Crystal & Symmetry & Theory & Result \\
\hline
Ta-Ni-Zn compound Ta$_{2}$Ni$_{9}$Zn & #123 & DFT-r2SCAN & average volume per atom 11.7 Å³ per atom \\
Pd-Cu-Au compound PdCu$_{6}$Au & #187 & DFT-r2SCAN & Bader partial charge averaged over Pd sites -0.40 e; Bader partial charge averaged over Cu sites 0.16 e; Bader partial charge averaged over Au sites -0.55 e \\
Cu3GaF8 & P21 & r2SCAN+U & net magnetization 0.17 μB/atom \\
Ca-In-Ga compound Ca$_{2}$In$_{2}$Ga & #12 & DFT-r2SCAN & number of electrons in occupied 5s states per In atom 1.3; barycentre of the filled part of the In 5s band referenced to the Fermi energy -5.51 eV; number of electrons in occupied 5p states per In atom 2.6; barycentre of the filled part of the In 5p band referenced to the Fermi energy -2.09 eV; number of electrons in occupied 4s states per Ga atom 1.2; barycentre of the filled part of the Ga 4s band referenced to the Fermi energy -6.49 eV \\
calcium ruthenium nitride Ca$_{4}$RuN$_{4}$ & #2 & r2SCAN shifted to the HSE06 gap & static refractive index n(0) 3.22; high-frequency relative permittivity 10.4; real part of the complex refractive index at 589 nm 2.70; birefringence Δn at long wavelengths 0.469; birefringence at a wavelength of 589 nm 0.673; photon energy at which the direct absorption coefficient reaches 1 μm⁻¹ 1.17 eV \\
Co-Ni-Ir compound CoNi$_{3}$Ir$_{2}$ & #70 & DFT-r2SCAN & DOS at E$_{F}$ 0.94 per eV per atom \\
chromium monosilicide (CrSi) & #129 & DFT-r2SCAN & average Bader volume of Cr 10.5 Å3; average Bader volume of Si 12.6 Å3 \\
C$_{12}$H$_{17}$PS$_{3}$ & #4 & r2SCAN+rVV10 & C–H nearest-neighbor distance 1.08 Å; minimum C–C interatomic distance 1.39 Å; C–P nearest-neighbor distance 1.81 Å; C–S nearest-neighbor distance 1.81 Å; P–S nearest-neighbor distance 1.97 Å \\